{"formula": "clean Cu₂O(111)", "case": "surface Cu atom (bonded to 2 H and O, and to C of the adsorbate; 0.6 Å below the adsorbate-free surface's top heavy atom) beside reacted AlMe2(OiPr) (split into C4H10AlO (on Cu and O) and CH3 (on O)), areal coverage of 0.81 per square nanometer", "xc": "r2SCAN+rVV10", "remark": "another termination may be more stable; the surface is metastable, as it has a lower form; includes a rearrangement of the slab; other products may be lower", "smallest bonded Cu–H distance [angstrom]": 1.85, "length of the longest copper–hydrogen bond [angstrom]": 1.88, "d_Cu-O [angstrom]": 1.86, "Cu–C bond length to the adsorbate [angstrom]": 2.20}